DFT results

compound & symmetry & system & theory & remark & result & measured \\
\hline
monoclinic CoBa₂Si₂O₇ & - & - & AM05 & doubtful & calculated maximum gap around the Fermi energy 0.817 eV & - \\
ordered Hf₀.₂₅Zr₀.₇₅S₁.₇₅Se₀.₂₅ & P3m1 & neutral zirconium vacancy (VZr) (site 1 of 3), simulation box of 36 atoms & rev-vdW-DF2 & - & calculated maximum gap around the Fermi energy 0.372 eV; calculated energy gap between occupied and unoccupied states 0.372 eV & - \\
LaKGeS₄ & P2₁ & neutral germanium vacancy (VGe), simulation box of 28 atoms & r2SCAN & - & calculated maximum gap around the Fermi energy 1.784 eV; calculated energy gap between occupied and unoccupied states 1.784 eV & undoped LaKGeS4 (monoclinic, P21): band gap 3.4 eV \\
MgH2OCl2 & Pnma & - & LDA & - & calculated maximum gap around the Fermi energy 5.183 eV; calculated energy gap between occupied and unoccupied states 5.183 eV & - \\